Relaxed structures from a DFT study of the reaction O-BMe2* + O3 → O-BMe(OOOMe)* (oxidant's insertion; following O-H* + BMe3 → O-BMe2* + CH4; the grafted B is bonded to one O of the surface) on α-cristobalite SiO2(101) with 4.9 single silanols per nm²

They can include metastable forms and reference structures, such as a clean host or a free molecule. Learned potentials proposed many of the starting structures, and made any amorphous part.

A slab (BC2H21O64Si32), relaxed in r2SCAN+rVV10 with the first 40 atoms held:
120
Lattice="12.8567 0 0 -2.0524 12.6918 0 0 0 25" pbc="T T F"
H 7.08 2.814 6
H 3.353 5.987 6
H -0.375 9.16 6
H 8.755 12.333 6
H 1.73 0.184 6.474
H 10.859 3.357 6.474
H 7.132 6.53 6.474
H 3.405 9.703 6.474
O 5.86 1.102 7.332
O 2.133 4.275 7.332
O 11.262 7.448 7.332
O 7.535 10.621 7.332
Si 6.589 2.542 7.355
Si 2.862 5.715 7.355
Si -0.866 8.888 7.355
Si 8.264 12.061 7.355
Si 2.254 0.295 7.843
O 9.267 0.518 7.774
Si 11.383 3.467 7.843
O 5.539 3.691 7.774
Si 7.656 6.64 7.843
O 1.812 6.864 7.774
Si 3.929 9.813 7.843
O 10.941 10.037 7.774
O 0 2.816 7.898
O 9.129 5.989 7.898
O 5.402 9.162 7.898
O 1.675 12.335 7.898
Si 5.232 0.017 8.345
O 2.383 1.84 8.29
Si 1.505 3.19 8.345
O 11.512 5.013 8.29
Si 10.634 6.363 8.345
O 7.785 8.186 8.29
Si 6.907 9.536 8.345
O 4.058 11.358 8.29
O 7.806 2.577 8.414
O 4.078 5.75 8.414
O 0.351 8.923 8.414
O 9.481 12.096 8.414
Si 10.775 11.238 8.847
Si 9.108 1.72 8.853
O 10.408 2.677 8.862
Si 5.379 4.893 8.854
O 6.681 5.848 8.863
Si 1.65 8.065 8.853
O 2.953 9.02 8.865
O -0.773 12.187 8.866
O 5.253 0.629 9.84
O 1.53 3.827 9.826
O 10.67 7.009 9.82
O 6.927 10.177 9.824
O 10.524 10.662 10.335
O 8.936 1.151 10.354
O 5.193 4.328 10.357
O 1.452 7.498 10.355
O 0.125 2.119 11.24
O 9.222 5.324 11.211
O 5.484 8.506 11.237
Si 4.618 0.384 11.302
Si 0.876 3.554 11.27
Si 10 6.744 11.256
Si 6.269 9.924 11.27
O 1.761 11.667 11.285
O 3.607 1.599 11.642
O -0.162 4.741 11.619
O 8.972 7.938 11.597
O 5.255 11.127 11.624
Si 9.417 1.361 11.888
Si 5.679 4.534 11.89
Si 1.929 7.681 11.891
Si 11.043 10.828 11.855
O -0.344 10.18 11.987
O 10.89 0.747 12.134
O 7.154 3.926 12.124
O 3.409 7.082 12.112
O 9.537 2.926 12.268
O 5.788 6.097 12.282
O 2.026 9.238 12.317
O -1.662 12.382 12.274
O 5.778 0.392 12.425
Si 12.443 1.088 12.379
O 2.041 3.589 12.391
Si 8.701 4.301 12.363
O 11.16 6.756 12.384
Si 4.949 7.473 12.372
O 7.438 9.929 12.387
Si 1.169 10.605 12.352
Si -0.387 5.881 12.75
O 8.362 0.591 12.831
Si 3.368 2.743 12.764
O 4.637 3.741 12.841
O 0.894 6.866 12.833
Si 8.744 9.053 12.751
O 10.025 10.041 12.837
Si 5.069 12.247 12.788
O -0.173 1.769 13.841
O 8.92 5.014 13.815
O 5.123 8.175 13.834
O 1.297 11.316 13.807
H 0.74 1.755 14.16
O 3.002 2.069 14.201
H 9.818 4.959 14.171
O -0.747 5.181 14.176
H 6.021 8.188 14.193
O 8.408 8.322 14.165
O 4.929 11.551 14.24
H 8.71 7.412 14.274
H 4.787 10.6 14.266
H -0.364 4.317 14.356
H 3.529 1.321 14.502
H -0.87 9.721 14.809
H 0.598 8.787 14.911
B 0.934 10.965 15.092
C 0.092 9.664 15.332
H 2.284 12.506 15.978
C 1.372 11.955 16.225
H 2.622 -0.001 16.377
H -0.112 9.462 16.383
H 1.512 11.469 17.191

A slab (BC2H21O64Si32), relaxed in r2SCAN+rVV10 with the first 40 atoms held:
120
Lattice="12.8567 0 0 -2.0524 12.6918 0 0 0 25" pbc="T T F"
H 7.08 2.814 6
H 3.353 5.987 6
H -0.375 9.16 6
H 8.755 12.333 6
H 1.73 0.184 6.474
H 10.859 3.357 6.474
H 7.132 6.53 6.474
H 3.405 9.703 6.474
O 5.86 1.102 7.332
O 2.133 4.275 7.332
O 11.262 7.448 7.332
O 7.535 10.621 7.332
Si 6.589 2.542 7.355
Si 2.862 5.715 7.355
Si -0.866 8.888 7.355
Si 8.264 12.061 7.355
Si 2.254 0.294 7.843
O 9.266 0.518 7.774
Si 11.383 3.467 7.843
O 5.539 3.691 7.774
Si 7.656 6.64 7.843
O 1.812 6.864 7.774
Si 3.929 9.813 7.843
O 10.942 10.037 7.774
O 0 2.816 7.898
O 9.129 5.989 7.898
O 5.402 9.162 7.898
O 1.675 12.335 7.898
Si 5.232 0.017 8.345
O 2.383 1.84 8.29
Si 1.505 3.19 8.345
O 11.512 5.013 8.29
Si 10.634 6.363 8.345
O 7.785 8.186 8.29
Si 6.907 9.536 8.345
O 4.058 11.358 8.29
O 7.806 2.577 8.414
O 4.078 5.75 8.414
O 0.351 8.923 8.414
O 9.48 12.096 8.414
Si 9.107 1.72 8.853
O 10.408 2.677 8.863
Si 5.378 4.893 8.853
O 6.68 5.848 8.863
Si 1.651 8.065 8.853
O 2.952 9.021 8.864
Si 10.776 11.238 8.85
O -0.775 12.189 8.865
O 5.245 0.635 9.839
O 1.524 3.832 9.823
O 10.662 7.01 9.821
O 6.93 10.181 9.821
O 10.545 10.66 10.341
O 8.931 1.151 10.354
O 5.191 4.329 10.357
O 1.465 7.485 10.351
O 0.09 2.156 11.248
O 9.198 5.345 11.224
O 5.453 8.531 11.228
Si 4.591 0.413 11.297
Si 0.857 3.583 11.266
Si 9.983 6.762 11.257
Si 6.25 9.942 11.258
O 1.714 11.71 11.286
O 3.599 1.645 11.63
O -0.169 4.786 11.601
O 8.961 7.966 11.587
O 5.243 11.156 11.593
Si 9.4 1.368 11.89
Si 5.668 4.551 11.89
Si 1.927 7.702 11.888
Si 11.037 10.851 11.87
O 10.871 0.761 12.15
O 7.137 3.939 12.14
O -0.354 10.208 12.057
O 3.401 7.105 12.153
O 9.516 2.936 12.261
O 5.785 6.119 12.259
O 2.032 9.27 12.259
O -1.677 12.412 12.257
O 5.75 0.413 12.425
Si 12.424 1.113 12.383
O 2.02 3.621 12.389
Si 8.685 4.313 12.371
O 11.138 6.778 12.389
Si 4.948 7.493 12.373
O 7.407 9.946 12.389
Si 1.171 10.63 12.366
Si -0.397 5.914 12.743
Si 8.724 9.078 12.743
O 8.338 0.597 12.829
Si 3.349 2.778 12.761
O 4.616 3.779 12.846
O 0.873 6.912 12.83
O 9.996 10.073 12.837
Si 5.038 12.259 12.767
O -0.185 1.785 13.847
O 8.914 5.013 13.827
O 5.178 8.192 13.831
O 1.331 11.322 13.822
H 0.728 1.759 14.167
O 2.978 2.103 14.194
H 9.814 4.957 14.176
O -0.747 5.203 14.166
H 6.084 8.158 14.168
O 8.371 8.34 14.151
H 5.007 10.585 14.247
O 4.827 11.53 14.198
H 8.722 7.454 14.289
H -0.338 4.352 14.355
H 3.513 1.373 14.521
H 1.219 8.779 14.97
H 2.927 9.119 15.061
B 1.732 10.951 15.09
C 1.95 9.44 15.443
H 4.78 0.107 15.723
C 1.94 12.136 16.1
H 3.077 0.039 16.192
H 1.954 9.249 16.516
H 2.234 11.828 17.102

A slab (BC2H21O67Si32), relaxed in r2SCAN+rVV10 with the first 40 atoms held:
123
Lattice="12.8567 0 0 -2.0524 12.6918 0 0 0 25" pbc="T T F"
H 7.08 2.814 6
H 3.353 5.987 6
H -0.375 9.16 6
H 8.755 12.333 6
H 1.73 0.184 6.474
H 10.859 3.357 6.474
H 7.132 6.53 6.474
H 3.405 9.703 6.474
O 5.86 1.102 7.332
O 2.133 4.275 7.332
O 11.262 7.448 7.332
O 7.535 10.621 7.332
Si 6.589 2.542 7.355
Si 2.862 5.715 7.355
Si -0.866 8.888 7.355
Si 8.264 12.061 7.355
Si 2.254 0.294 7.843
O 9.266 0.518 7.774
Si 11.383 3.467 7.843
O 5.539 3.691 7.774
Si 7.656 6.64 7.843
O 1.812 6.864 7.774
Si 3.929 9.813 7.843
O 10.942 10.037 7.774
O 0 2.816 7.898
O 9.129 5.989 7.898
O 5.402 9.162 7.898
O 1.675 12.335 7.898
Si 5.232 0.017 8.345
O 2.383 1.84 8.29
Si 1.505 3.19 8.345
O 11.512 5.013 8.29
Si 10.634 6.363 8.345
O 7.785 8.186 8.29
Si 6.907 9.536 8.345
O 4.058 11.358 8.29
O 7.806 2.577 8.414
O 4.078 5.75 8.414
O 0.351 8.923 8.414
O 9.48 12.096 8.414
Si 5.379 4.893 8.85
Si 10.774 11.237 8.848
Si 9.109 1.72 8.851
O 10.408 2.678 8.863
O 6.679 5.849 8.863
Si 1.65 8.064 8.854
O 2.951 9.021 8.865
O -0.773 12.186 8.867
O 5.241 0.622 9.846
O 1.538 3.831 9.824
O 10.673 7.017 9.816
O 6.921 10.174 9.826
O 5.206 4.303 10.344
O 10.516 10.663 10.334
O 8.941 1.154 10.352
O 1.459 7.487 10.352
O 0.131 2.128 11.236
O 9.209 5.353 11.206
Si 4.615 0.409 11.319
Si 0.881 3.562 11.267
Si 10 6.764 11.253
O 5.457 8.561 11.288
Si 6.27 9.96 11.285
O 1.747 11.7 11.339
O -0.157 4.751 11.608
O 8.981 7.963 11.595
O 5.288 11.194 11.621
O 3.623 1.64 11.659
Si 11.048 10.831 11.85
Si 9.44 1.386 11.876
Si 5.702 4.551 11.865
Si 1.942 7.674 11.888
O -0.343 10.167 11.957
O 10.903 0.754 12.123
O 7.166 3.925 12.13
O 3.415 7.065 12.114
O 9.573 2.956 12.234
O 5.823 6.121 12.199
O 2.038 9.239 12.286
O -1.644 12.386 12.256
O 5.779 0.408 12.441
Si 12.458 1.088 12.37
O 2.038 3.595 12.396
Si 8.713 4.315 12.353
O 11.16 6.76 12.382
Si 4.953 7.473 12.385
O 7.45 9.956 12.39
Si 1.16 10.587 12.351
Si -0.383 5.888 12.742
O 8.379 0.655 12.841
Si 3.387 2.791 12.778
O 4.653 3.795 12.84
O 0.895 6.874 12.831
Si 8.751 9.074 12.754
O 10.034 10.059 12.845
Si 5.098 12.301 12.795
O -0.165 1.763 13.837
O 8.934 5.01 13.814
O 1.151 11.228 13.846
O 5.113 8.065 13.884
H 0.733 1.703 14.189
O 3.072 2.156 14.24
H 9.84 4.973 14.154
O -0.743 5.177 14.165
H 6.007 8.257 14.192
O 8.418 8.339 14.166
H -0.359 4.31 14.332
H 8.691 7.418 14.258
O 5.022 11.635 14.261
H 4.331 10.973 14.426
H 3.835 1.865 14.765
H 6.053 2.586 14.921
O 2.777 10.209 15.116
B 1.699 11.056 15.086
H 6.146 0.837 15.566
C 5.791 1.853 15.671
H 0.426 12.578 16.029
C 1.105 11.782 16.336
H 5.343 2.181 16.598
O 3.36 10.08 16.734
O 4.334 9.382 16.767
H 0.529 11.073 16.939
H 1.867 12.2 16.995

A slab (BC2H21O67Si32), relaxed in r2SCAN+rVV10 with the first 40 atoms held:
123
Lattice="12.8567 0 0 -2.0524 12.6918 0 0 0 25" pbc="T T F"
H 7.08 2.814 6
H 3.353 5.987 6
H -0.375 9.16 6
H 8.755 12.333 6
H 1.73 0.184 6.474
H 10.859 3.357 6.474
H 7.132 6.53 6.474
H 3.405 9.703 6.474
O 5.86 1.102 7.332
O 2.133 4.275 7.332
O 11.262 7.448 7.332
O 7.535 10.621 7.332
Si 6.589 2.542 7.355
Si 2.862 5.715 7.355
Si -0.866 8.888 7.355
Si 8.264 12.061 7.355
Si 2.254 0.294 7.843
O 9.266 0.518 7.774
Si 11.383 3.467 7.843
O 5.539 3.691 7.774
Si 7.656 6.64 7.843
O 1.812 6.864 7.774
Si 3.929 9.813 7.843
O 10.942 10.037 7.774
O 0 2.816 7.898
O 9.129 5.989 7.898
O 5.402 9.162 7.898
O 1.675 12.335 7.898
Si 5.232 0.017 8.345
O 2.383 1.84 8.29
Si 1.505 3.19 8.345
O 11.512 5.013 8.29
Si 10.634 6.363 8.345
O 7.785 8.186 8.29
Si 6.907 9.536 8.345
O 4.058 11.358 8.29
O 7.806 2.577 8.414
O 4.078 5.75 8.414
O 0.351 8.923 8.414
O 9.48 12.096 8.414
Si 10.775 11.238 8.849
Si 9.108 1.72 8.854
O 10.408 2.677 8.863
Si 5.378 4.892 8.855
O 6.68 5.847 8.864
Si 1.65 8.065 8.853
O 2.953 9.02 8.865
O -0.774 12.188 8.866
O 5.238 0.645 9.836
O 1.525 3.836 9.819
O 10.667 7.007 9.821
O 6.935 10.174 9.824
O 10.537 10.658 10.337
O 8.94 1.152 10.358
O 5.187 4.328 10.358
O 1.458 7.494 10.353
O 0.112 2.137 11.24
O 9.214 5.325 11.215
O 5.474 8.505 11.229
Si 4.595 0.396 11.295
Si 0.868 3.571 11.263
Si 9.991 6.745 11.256
Si 6.265 9.921 11.264
O 1.747 11.672 11.252
O -0.17 4.761 11.604
O 8.962 7.941 11.591
O 5.253 11.127 11.604
O 3.586 1.602 11.667
Si 9.41 1.36 11.896
Si 5.666 4.531 11.893
Si 1.926 7.686 11.892
Si 11.042 10.837 11.862
O -0.345 10.195 12.022
O 7.142 3.927 12.127
O 3.404 7.091 12.134
O 10.886 0.761 12.157
O 9.519 2.926 12.28
O 5.781 6.097 12.28
O 2.031 9.249 12.296
Si 1.177 10.616 12.339
O -1.672 12.394 12.262
O 5.763 0.392 12.412
Si 12.443 1.104 12.383
O 2.036 3.616 12.375
Si 8.688 4.304 12.367
O 11.147 6.762 12.389
Si 4.949 7.475 12.372
O 7.422 9.926 12.394
Si -0.394 5.891 12.745
Si 8.738 9.055 12.747
O 8.352 0.576 12.828
Si 3.345 2.755 12.786
O 4.627 3.742 12.846
O 0.881 6.884 12.831
O 10.013 10.048 12.832
Si 5.049 12.244 12.766
O -0.149 1.778 13.843
O 8.908 5.021 13.818
O 5.158 8.185 13.828
O 1.295 11.33 13.779
H 0.777 1.801 14.132
O 2.935 2.131 14.221
H 9.806 4.961 14.173
O -0.745 5.181 14.169
H 6.056 8.145 14.184
O 8.404 8.317 14.16
H 4.988 10.571 14.243
O 4.828 11.52 14.201
H -0.357 4.316 14.342
H 8.707 7.406 14.261
H 3.455 1.431 14.653
H 2.794 9.318 15.009
B 1.929 11.335 14.989
H -1.463 12.022 15.221
H -1.472 10.163 15.386
O 2.029 12.619 15.481
C 2.394 10.04 15.724
C -1.3 11.137 15.817
H 1.52 9.568 16.186
H 3.134 10.2 16.506
H -1.021 11.231 16.856
O 2.849 12.628 16.926
O 5.114 1.069 17.277

A slab (BC2H21O67Si32), relaxed in r2SCAN+rVV10 with the first 40 atoms held:
123
Lattice="12.8567 0 0 -2.0524 12.6918 0 0 0 25" pbc="T T F"
H 7.08 2.814 6
H 3.353 5.987 6
H -0.375 9.16 6
H 8.755 12.333 6
H 1.73 0.184 6.474
H 10.859 3.357 6.474
H 7.132 6.53 6.474
H 3.405 9.703 6.474
O 5.86 1.102 7.332
O 2.133 4.275 7.332
O 11.262 7.448 7.332
O 7.535 10.621 7.332
Si 6.589 2.542 7.355
Si 2.862 5.715 7.355
Si -0.866 8.888 7.355
Si 8.264 12.061 7.355
Si 2.254 0.294 7.843
O 9.266 0.518 7.774
Si 11.383 3.467 7.843
O 5.539 3.691 7.774
Si 7.656 6.64 7.843
O 1.812 6.864 7.774
Si 3.929 9.813 7.843
O 10.942 10.037 7.774
O 0 2.816 7.898
O 9.129 5.989 7.898
O 5.402 9.162 7.898
O 1.675 12.335 7.898
Si 5.232 0.017 8.345
O 2.383 1.84 8.29
Si 1.505 3.19 8.345
O 11.512 5.013 8.29
Si 10.634 6.363 8.345
O 7.785 8.186 8.29
Si 6.907 9.536 8.345
O 4.058 11.358 8.29
O 7.806 2.577 8.414
O 4.078 5.75 8.414
O 0.351 8.923 8.414
O 9.48 12.096 8.414
Si 9.109 1.721 8.85
O 10.408 2.678 8.863
Si 5.378 4.891 8.855
O 6.679 5.848 8.863
Si 1.648 8.064 8.853
O 2.952 9.018 8.866
Si 10.778 11.238 8.85
O -0.773 12.19 8.865
O 5.237 0.641 9.837
O 1.535 3.852 9.81
O 10.667 7.015 9.818
O 6.922 10.153 9.836
O 1.43 7.491 10.347
O 10.559 10.67 10.345
O 8.946 1.152 10.352
O 5.199 4.306 10.352
O 0.139 2.144 11.22
O 9.183 5.372 11.219
Si 4.616 0.403 11.307
Si 0.878 3.584 11.251
Si 9.992 6.775 11.257
O 5.475 8.54 11.331
Si 6.282 9.943 11.3
O 1.799 11.664 11.309
O -0.175 4.76 11.592
O 8.989 7.988 11.599
O 5.299 11.183 11.619
O 3.587 1.595 11.673
Si 9.444 1.397 11.874
Si 5.68 4.526 11.885
Si 1.928 7.654 11.879
Si 11.072 10.861 11.868
O -0.316 10.214 12.035
O 10.91 0.779 12.135
O 7.154 3.916 12.139
O 3.398 7.026 12.059
O 9.565 2.969 12.226
O 5.79 6.092 12.248
O 2.048 9.213 12.298
O -1.636 12.42 12.262
O 5.797 0.44 12.411
Si 12.466 1.123 12.37
O 2.051 3.64 12.358
Si 8.697 4.322 12.358
O 11.15 6.762 12.386
Si 4.919 7.447 12.397
O 7.456 9.959 12.41
Si 1.213 10.587 12.365
Si -0.397 5.882 12.74
O 8.381 0.66 12.839
Si 3.347 2.766 12.774
O 4.646 3.731 12.846
O 0.885 6.862 12.833
Si 8.773 9.091 12.769
O 10.042 10.092 12.846
Si 5.096 12.301 12.768
O -0.148 1.821 13.824
O 8.92 4.997 13.828
O 1.33 11.252 13.837
O 4.975 8.026 13.907
H 0.768 1.817 14.141
H 9.834 4.99 14.147
O 2.934 2.151 14.215
O -0.761 5.154 14.152
H 5.785 8.44 14.22
O 8.489 8.363 14.19
O 4.935 11.523 14.172
H -0.398 4.273 14.301
H 8.684 7.423 14.26
H 3.43 1.407 14.601
H 5.888 1.994 14.819
B 2.066 11.339 14.973
H 4.82 12.046 14.982
H 3.115 9.441 15.138
O 4.249 0.007 15.319
H 7.458 2.051 15.661
C 6.387 1.889 15.783
C 2.596 10.141 15.796
H 1.747 9.598 16.225
O 6.291 0.539 16.262
H 5.974 2.576 16.52
O 4.938 0.253 16.572
H 3.262 10.42 16.61

A slab (BC2H21O67Si32), relaxed in r2SCAN+rVV10 with the first 40 atoms held:
123
Lattice="12.8567 0 0 -2.0524 12.6918 0 0 0 25" pbc="T T F"
H 7.08 2.814 6
H 3.353 5.987 6
H -0.375 9.16 6
H 8.755 12.333 6
H 1.73 0.184 6.474
H 10.859 3.357 6.474
H 7.132 6.53 6.474
H 3.405 9.703 6.474
O 5.86 1.102 7.332
O 2.133 4.275 7.332
O 11.262 7.448 7.332
O 7.535 10.621 7.332
Si 6.589 2.542 7.355
Si 2.862 5.715 7.355
Si -0.866 8.888 7.355
Si 8.264 12.061 7.355
Si 2.254 0.294 7.843
O 9.266 0.518 7.774
Si 11.383 3.467 7.843
O 5.539 3.691 7.774
Si 7.656 6.64 7.843
O 1.812 6.864 7.774
Si 3.929 9.813 7.843
O 10.942 10.037 7.774
O 0 2.816 7.898
O 9.129 5.989 7.898
O 5.402 9.162 7.898
O 1.675 12.335 7.898
Si 5.232 0.017 8.345
O 2.383 1.84 8.29
Si 1.505 3.19 8.345
O 11.512 5.013 8.29
Si 10.634 6.363 8.345
O 7.785 8.186 8.29
Si 6.907 9.536 8.345
O 4.058 11.358 8.29
O 7.806 2.577 8.414
O 4.078 5.75 8.414
O 0.351 8.923 8.414
O 9.48 12.096 8.414
Si 9.103 1.72 8.849
Si 10.776 11.238 8.849
O 10.409 2.671 8.865
Si 5.38 4.894 8.853
O 6.681 5.85 8.862
Si 1.65 8.064 8.851
O 2.951 9.02 8.865
O -0.774 12.19 8.867
O 5.238 0.632 9.84
O 1.538 3.811 9.833
O 10.679 7.012 9.82
O 6.938 10.183 9.821
O 8.885 1.15 10.341
O 1.452 7.48 10.346
O 10.553 10.662 10.343
O 5.21 4.33 10.356
O 9.271 5.305 11.216
O 5.482 8.514 11.216
Si 4.618 0.409 11.314
O 0.11 2.153 11.289
Si 0.907 3.564 11.293
Si 10.024 6.736 11.261
Si 6.274 9.926 11.264
O 1.745 11.699 11.314
O -0.119 4.77 11.622
O 8.983 7.919 11.607
O 5.263 11.127 11.621
O 3.619 1.626 11.672
Si 9.407 1.336 11.861
Si 5.712 4.551 11.883
Si 1.949 7.679 11.873
Si 11.05 10.835 11.87
O 10.874 0.682 12.016
O -0.336 10.197 12.049
O 7.185 3.934 12.112
O 3.426 7.072 12.091
O 9.559 2.896 12.26
O 5.831 6.12 12.256
O 2.052 9.244 12.256
O -1.676 12.39 12.292
O 5.796 0.394 12.416
Si 12.399 1.081 12.358
O 2.071 3.589 12.409
Si 8.736 4.28 12.36
O 11.185 6.766 12.389
Si 4.963 7.476 12.352
O 7.44 9.912 12.385
Si 1.192 10.602 12.36
O 8.378 0.576 12.839
Si 3.418 2.773 12.809
O 4.668 3.794 12.846
Si -0.356 5.899 12.757
O 0.917 6.894 12.843
Si 8.749 9.042 12.75
O 10.024 10.039 12.837
Si 5.074 12.243 12.789
O -0.277 1.793 13.813
O 8.962 4.982 13.817
O 5.122 8.179 13.815
O 1.4 11.192 13.847
H 9.865 4.939 14.161
O -0.707 5.191 14.181
H 6.016 8.198 14.181
O 8.425 8.323 14.173
H 4.743 10.595 14.249
O 4.938 11.538 14.237
O 3.289 2.146 14.291
H 8.726 7.414 14.286
H 2.641 1.442 14.422
H -0.282 4.345 14.362
H 12.628 1.229 14.592
H -1.24 9.17 14.623
H 0.369 8.368 15.136
B 1.008 11.563 15.091
O -0.137 12.357 15.07
C -0.52 8.926 15.389
H 2.385 10.309 16.236
H -0.742 9.14 16.424
C 1.861 11.258 16.356
H 2.631 12.034 16.437
O 1.492 0.069 16.583
O 0.439 0.682 16.563
H 1.31 11.243 17.294

A slab (BC2H21O67Si32, net moment 2 μB), relaxed in r2SCAN+rVV10 with the first 40 atoms held:
123
Lattice="12.8567 0 0 -2.0524 12.6918 0 0 0 25" pbc="T T F"
H 7.08 2.814 6
H 3.353 5.987 6
H -0.375 9.16 6
H 8.755 12.333 6
H 1.73 0.184 6.474
H 10.859 3.357 6.474
H 7.132 6.53 6.474
H 3.405 9.703 6.474
O 5.86 1.102 7.332
O 2.133 4.275 7.332
O 11.262 7.448 7.332
O 7.535 10.621 7.332
Si 6.589 2.542 7.355
Si 2.862 5.715 7.355
Si -0.866 8.888 7.355
Si 8.264 12.061 7.355
Si 2.254 0.294 7.843
O 9.266 0.518 7.774
Si 11.383 3.467 7.843
O 5.539 3.691 7.774
Si 7.656 6.64 7.843
O 1.812 6.864 7.774
Si 3.929 9.813 7.843
O 10.942 10.037 7.774
O 0 2.816 7.898
O 9.129 5.989 7.898
O 5.402 9.162 7.898
O 1.675 12.335 7.898
Si 5.232 0.017 8.345
O 2.383 1.84 8.29
Si 1.505 3.19 8.345
O 11.512 5.013 8.29
Si 10.634 6.363 8.345
O 7.785 8.186 8.29
Si 6.907 9.536 8.345
O 4.058 11.358 8.29
O 7.806 2.577 8.414
O 4.078 5.75 8.414
O 0.351 8.923 8.414
O 9.48 12.096 8.414
Si 9.104 1.718 8.847
Si 5.38 4.893 8.848
Si 10.777 11.241 8.846
O 10.407 2.673 8.864
O 6.679 5.851 8.862
Si 1.651 8.063 8.852
O 2.95 9.024 8.864
O -0.772 12.19 8.866
O 5.235 0.618 9.847
O 1.551 3.823 9.827
O 10.648 7.008 9.827
O 6.933 10.185 9.821
O 8.896 1.124 10.33
O 5.21 4.304 10.34
O 1.478 7.471 10.347
O 10.551 10.678 10.34
O 5.459 8.548 11.235
Si 4.628 0.441 11.331
O 0.112 2.166 11.254
Si 0.9 3.579 11.278
O 9.242 5.351 11.282
Si 10.014 6.771 11.29
Si 6.266 9.95 11.266
O 1.76 11.736 11.407
O -0.123 4.786 11.6
O 5.27 11.168 11.618
O 3.641 1.675 11.658
O 9.008 7.979 11.656
Si 9.44 1.334 11.839
Si 5.731 4.544 11.855
Si 1.974 7.675 11.876
Si 11.081 10.869 11.854
O 10.909 0.685 11.999
O -0.32 10.189 12.004
O 7.186 3.895 12.095
O 3.448 7.072 12.124
O 9.588 2.901 12.19
O 5.868 6.119 12.179
O 2.074 9.246 12.242
Si 12.43 1.095 12.345
O -1.611 12.423 12.267
O 5.818 0.471 12.426
O 2.052 3.611 12.411
Si 8.733 4.26 12.375
O 11.202 6.787 12.392
Si 4.996 7.464 12.352
O 7.427 9.939 12.392
Si 1.197 10.588 12.388
Si -0.347 5.906 12.747
O 8.417 0.581 12.834
Si 3.409 2.817 12.788
O 4.668 3.829 12.837
O 0.929 6.9 12.842
Si 8.766 9.126 12.778
O 10.042 10.12 12.84
Si 5.081 12.288 12.779
O -0.288 1.789 13.811
O 5.227 8.098 13.835
O 8.914 4.847 13.875
O 1.245 11.137 13.913
H 9.818 4.912 14.205
O -0.682 5.184 14.169
H 6.115 8.004 14.204
O 8.443 8.499 14.24
O 4.809 11.599 14.219
O 3.146 2.182 14.256
H -0.301 4.31 14.315
H -1.225 8.652 14.431
H 5.239 10.761 14.406
H 0.265 1.336 14.458
H 3.882 1.748 14.693
H 9.189 8.159 14.752
H 3.15 9.197 14.913
H 1.581 8.42 15.077
B 1.474 10.606 15.149
C 11.4 8.335 15.438
C 2.197 9.246 15.445
O -0.884 12.427 15.513
H 11.556 7.304 15.721
O 0.267 12.631 15.883
H 11.162 9.077 16.186
O 1.035 11.258 16.27
H 2.374 9.085 16.507

A slab (BC2H21O67Si32, net moment 2 μB), relaxed in r2SCAN+rVV10 with the first 40 atoms held:
123
Lattice="12.8567 0 0 -2.0524 12.6918 0 0 0 25" pbc="T T F"
H 7.08 2.814 6
H 3.353 5.987 6
H -0.375 9.16 6
H 8.755 12.333 6
H 1.73 0.184 6.474
H 10.859 3.357 6.474
H 7.132 6.53 6.474
H 3.405 9.703 6.474
O 5.86 1.102 7.332
O 2.133 4.275 7.332
O 11.262 7.448 7.332
O 7.535 10.621 7.332
Si 6.589 2.542 7.355
Si 2.862 5.715 7.355
Si -0.866 8.888 7.355
Si 8.264 12.061 7.355
Si 2.254 0.294 7.843
O 9.266 0.518 7.774
Si 11.383 3.467 7.843
O 5.539 3.691 7.774
Si 7.656 6.64 7.843
O 1.812 6.864 7.774
Si 3.929 9.813 7.843
O 10.942 10.037 7.774
O 0 2.816 7.898
O 9.129 5.989 7.898
O 5.402 9.162 7.898
O 1.675 12.335 7.898
Si 5.232 0.017 8.345
O 2.383 1.84 8.29
Si 1.505 3.19 8.345
O 11.512 5.013 8.29
Si 10.634 6.363 8.345
O 7.785 8.186 8.29
Si 6.907 9.536 8.345
O 4.058 11.358 8.29
O 7.806 2.577 8.414
O 4.078 5.75 8.414
O 0.351 8.923 8.414
O 9.48 12.096 8.414
Si 10.776 11.238 8.847
Si 9.109 1.72 8.852
O 10.408 2.678 8.863
Si 5.378 4.893 8.855
O 6.68 5.847 8.863
Si 1.65 8.065 8.852
O 2.952 9.02 8.865
O -0.774 12.189 8.866
O 5.232 0.62 9.849
O 1.522 3.838 9.819
O 10.669 7.015 9.817
O 6.935 10.174 9.822
O 10.545 10.652 10.333
O 8.942 1.153 10.354
O 5.192 4.328 10.358
O 1.453 7.491 10.35
O 0.12 2.138 11.247
O 9.213 5.338 11.206
O 5.455 8.527 11.233
Si 4.607 0.398 11.323
Si 0.869 3.574 11.265
Si 9.99 6.757 11.251
Si 6.257 9.936 11.262
O 1.724 11.695 11.326
O -0.171 4.761 11.613
O 8.961 7.951 11.585
O 5.258 11.157 11.585
O 3.618 1.627 11.679
Si 9.424 1.375 11.886
Si 5.683 4.549 11.889
Si 1.928 7.686 11.885
Si 11.039 10.832 11.86
O -0.354 10.177 12.048
O 10.893 0.758 12.14
O 7.154 3.936 12.125
O 3.401 7.078 12.119
O 9.543 2.942 12.257
O 5.796 6.118 12.258
O 2.035 9.248 12.285
O -1.659 12.391 12.251
O 5.775 0.38 12.439
Si 12.448 1.098 12.38
O 2.04 3.618 12.375
Si 8.701 4.312 12.36
O 11.146 6.771 12.383
Si 4.941 7.482 12.366
O 7.413 9.928 12.39
Si 1.166 10.602 12.379
Si -0.397 5.9 12.744
Si 8.727 9.06 12.745
O 8.363 0.614 12.827
Si 3.365 2.787 12.785
O 0.881 6.888 12.828
O 9.997 10.061 12.827
Si 5.086 12.255 12.773
O 4.641 3.776 12.856
O 8.922 5.025 13.811
O 5.11 8.173 13.833
O -0.161 1.752 13.851
O 1.347 11.245 13.855
H 0.753 1.759 14.17
O 2.96 2.167 14.23
H 9.818 4.964 14.171
O -0.756 5.214 14.176
H 6.01 8.228 14.181
O 8.403 8.321 14.157
H 4.705 10.62 14.245
O 5.025 11.526 14.213
H 8.692 7.407 14.256
H -0.315 4.391 14.409
H 3.626 1.752 14.793
H -0.959 9.9 14.898
H -1.474 11.582 14.888
B 0.705 11.343 15.054
H 2.936 8.472 15.251
C -0.769 10.88 15.343
H 1.13 8.01 15.358
O 5.095 0.817 15.644
C 1.981 8.546 15.751
O 2.864 12.309 15.783
O 1.302 11.97 16.114
H -0.991 10.832 16.407
H 1.899 9.08 16.685
